{"compound": "excess Nb atom in non-crystalline Ru50Ti50", "system": "relaxed from the largest voids, mean over sites", "method": "DFT (r2SCAN)", "remark": "not checked against measurements; a learned potential made the glass", "solution energy with bulk niobium as the reference state [eV]": 0.32, "transition-state solution energy for the easiest hop, relative to bulk niobium [eV]": 1.63}
{"compound": "NbB2", "space_group": "P6/mmm", "system": "interstitial Au", "method": "DFT (r2SCAN)", "remark": "not checked against measurements; the ideal crystal is unstable in this method; it pushes an atom of B off its site", "E_sol(Au) vs. bulk Au [eV]": 8.96}
{"compound": "excess Na atom in non-crystalline GeS2", "system": "charge +1, Fermi level at mid-gap, mean over cells' lowest sites", "method": "r²SCAN+rVV10 on r²SCAN geometries", "remark": "not checked against measurements; a learned potential made the glass; the guest binds to a flaw of the glass in some cells; the glass settled further in some cells", "solution energy with bulk sodium as the reference state [eV]": -1.94, "solution energy relative to a free Na atom [eV]": -3.08}
{"compound": "Ti3SiC2", "space_group": "P63/mmc", "system": "interstitial Os", "method": "RPBE on r²SCAN geometries", "remark": "not checked against measurements", "E_sol(Os) vs. bulk Os [eV]": 1.07}
{"compound": "purple plague", "space_group": "No. 225", "system": "iron at the gold position, rich limits set by the pure elements or spontaneous vacancies, ignoring other compounds", "method": "PBEsol on r²SCAN geometries", "remark": "not checked against measurements", "solution energy of Fe under Au-rich conditions, relative to bulk Fe [eV]": 1.33, "solution energy of Fe under Al-rich conditions, relative to bulk Fe [eV]": -0.02}
{"compound": "an extra Ge atom in amorphous silicon oxycarbide with 9% C and no H", "system": "charge +2, Fermi level at mid-gap, mean over cells' lowest sites", "method": "r²SCAN+rVV10 on r²SCAN geometries", "remark": "not checked against measurements; the glass is a bond-switching model", "solution energy with bulk germanium as the reference state [eV]": 2.80, "solution energy relative to a free Ge atom [eV]": -1.25}
{"compound": "an extra Rh atom in amorphous Y2Si2O7", "system": "charge +3, Fermi level at mid-gap, mean over cells' lowest sites", "method": "DD-PBE0 on r²SCAN geometries", "remark": "not checked against measurements; a learned potential made the glass", "solution energy relative to a free Rh atom [eV]": -1.21}
{"compound": "Ru2Al3", "space_group": "No. 139", "system": "hafnium at the aluminum position, the lowest of the inequivalent sites, rich limits set by the pure elements or spontaneous vacancies, ignoring other compounds", "method": "DFT (r2SCAN)", "remark": "not checked against measurements", "solution energy of Hf under Ru-rich conditions, relative to bulk Hf [eV]": -1.62, "solution energy of Hf under Al-rich conditions, relative to bulk Hf [eV]": -0.34}
{"compound": "a-SiO2 with OH:Si = 1:6 (Si36O75H6 cell)", "system": "one Cl2 molecule, at one cell's lowest site, centred 2.95 Å from the nearest atom of the undisturbed glass, closest contact Cl to O 2.91 Å", "method": "r²SCAN+rVV10", "remark": "not checked against measurements; the glass is a bond-switching model", "E(host + dissolved gas) − E(host) − E(free gas) [eV]": -0.36, "ΔZPE of dissolution [eV]": 0.03}
{"compound": "excess Ti atom in non-crystalline Si3N4", "system": "charge +2, Fermi level at mid-gap, mean over cells' lowest sites", "method": "DD-PBE0 on r²SCAN geometries", "remark": "not checked against measurements; a learned potential made the glass; the guest binds to a flaw of the glass in some cells; charge or spin leaves the guest in some cells; this method may prefer other sites", "solution energy relative to a free Ti atom [eV]": -4.43}
{"compound": "RuSi", "space_group": "Pm-3m", "system": "Ag on Si's site", "method": "DFT (r2SCAN)", "remark": "not checked against measurements; may not be converged with the cell's size", "solution energy of Ag relative to bulk Ag and bulk Si [eV]": 2.20}
{"compound": "titanium disilicide", "space_group": "No. 63", "system": "niobium at the silicon position, the lowest of the inequivalent sites", "method": "RPBE on r²SCAN geometries", "remark": "not checked against measurements", "solution energy of Nb relative to bulk Nb and bulk Si [eV]": 0.93}
{"compound": "excess Hf atom in non-crystalline Ti37Al27C36", "system": "relaxed from the largest voids, mean over sites", "method": "RPBE on r²SCAN geometries", "remark": "not checked against measurements; a learned potential made the glass", "solution energy with bulk hafnium as the reference state [eV]": -0.20}
{"compound": "Ta", "space_group": "Im-3m", "system": "P trapped at a vacancy, P next to 14 Ta, including the vacancy's formation, P taken from PH3 with release of H2", "method": "r²SCAN+rVV10 on rescaled r²SCAN geometries", "remark": "not checked against measurements", "solution energy E_sol excluding zero-point energy [eV]": -0.77, "dissolution energy with r2SCAN zero-point correction [eV]": -0.99}
{"compound": "excess Ni atom in non-crystalline GeSe", "system": "charge +3, Fermi level at mid-gap, mean over cells' lowest sites", "method": "DFT (r2SCAN)", "remark": "not checked against measurements; a learned potential made the glass; charge or spin leaves the guest in some cells", "solution energy with bulk nickel as the reference state [eV]": 0.83, "solution energy relative to a free Ni atom [eV]": -3.76}
{"compound": "tantalum nitride", "space_group": "No. 187", "system": "gold at the tantalum position, rich limits set by the pure elements or spontaneous vacancies, ignoring other compounds", "method": "optB86b-vdW on r²SCAN geometries", "remark": "not checked against measurements", "solution energy of Au under Ta-rich conditions, relative to bulk Au [eV]": 5.59, "solution energy of Au under N-rich conditions, relative to bulk Au [eV]": 2.92}